First-principles data

| Formula | Space group | Theory | Maximum local magnetic moment [μB] | Saturation magnetic polarisation Js [T] |
|---|---|---|---|---|
| ThN2 | C2/m | r2SCAN | 0.28 | 0.00 |